Calculated properties

Calculations on a surface Hf atom (bonded to 4 O and 2 F, and to N of the adsorbate; 1.0 Å below the adsorbate-free surface's top heavy atom) beside intact adsorbed pyridine on HfO$_2$(001) (monoclinic, fluorinated, bridging F: 7.6 nm⁻²) (coverage 0.95 per nm²) with PBEsol ΔSCF on r2SCAN+rVV10 geometries (remark: its lab check passed, but had no case like this; one of several forms of this termination; the surface is metastable, as it has a lower form; its calibration, in a metal, may not carry over; less sure for a transition metal in a compound) yield a Hf 4f7/2 core-level binding energy (CLBE, from the surface's pre-adsorption vacuum level, aligned to one measured peak) of 22.18 eV.
Calculations on O-deficient site (V_O) with added H close to the a-HfO$_2$/a-SiO$_2$ interface (2.7 Å into the amorphous HfO2 from interface 1) with HISS (remark: one site in one model; the glass itself may hold the carrier; includes a wider rearrangement of the stack; the same calculation in HSE06 missed its lab check) yield a (+1/-1) charge transition level above the VBM of amorphous HfO$_2$ of 5.43 eV.